First-principles data

amorphous In78Al13Si9 oxide by r2SCAN with HSE06's shift (remark: a learned potential made the glass) => refractive index at a wavelength of 633 nm 2.003
zinc gallium silicon oxide glass (Ga/(Zn+Ga+Si) = 0.38, Si/(Zn+Ga+Si) = 0.1) by r2SCAN (remark: a learned potential made the glass) => DC dielectric constant 10.7
Se-Sb-Te glass (33 at.% Sb and 31 at.% Te, balance Se) by r2SCAN (remark: a learned potential made the glass) => DC dielectric constant 32.8
silicon yttrium lithium oxide glass (Y/(Si+Y+Li) = 0.4, Li/(Si+Y+Li) = 0.1) by r2SCAN (remark: a learned potential made the glass) => DC dielectric constant 9.23
indium germanium oxide glass (In<sub>0.87</sub>Ge<sub>0.13</sub>O<sub>1.565</sub>) by r2SCAN+rVV10 (remark: a learned potential made the glass) => volumetric mass density 6.538 g cm⁻³, Young modulus 104 GPa, mean coordination of the cations 5.44, mean bond length 2.117 Å, energy of formation -1.78 eV per atom
Zr-Hf-Si-O glass (cation ratio Zr:Hf:Si = 42:32:26) by r2SCAN (remark: a learned potential made the glass) => DC dielectric constant 16.8
amorphous Sb25Ge11Te37Se27 by r2SCAN with HSE06's shift (remark: a learned potential made the glass; this method failed a lab check: Tauc gap, between like materials) => calculated Tauc gap energy E<sub>T</sub> 0.874 eV
silicon boron sodium phosphorus oxide glass (B/(Si+B+Na+P) = 0.22, Na/(Si+B+Na+P) = 0.12, P/(Si+B+Na+P) = 0.08) by r2SCAN (remark: a learned potential made the glass) => DC dielectric constant 4.58
Si<sub>0.557</sub>C<sub>0.443</sub>:H glass (30 at.% H, density 1.987 g/cm³) by r2SCAN (remark: a learned potential made the glass) => DC dielectric constant 6.79
silicon aluminum titanium oxide glass (Al/(Si+Al+Ti) = 0.25, Ti/(Si+Al+Ti) = 0.22) by r2SCAN+rVV10 (remark: a learned potential made the glass) => volumetric mass density 2.764 g cm⁻³, Young modulus 83.7 GPa, mean coordination of the cations 4.29, mean bond length 1.727 Å, energy of formation -3.06 eV per atom
amorphous Mg65Si35 oxide by a learned potential => volumetric mass density 2.784 g cm⁻³, atom density 83.43 atoms/nm³, average cation CN 4.575
SiAlON glass (30.8 at.% Si, 9.2 at.% Al, 29.4 at.% O and 30.6 at.% N) by r2SCAN (remark: a learned potential made the glass) => DC dielectric constant 7.64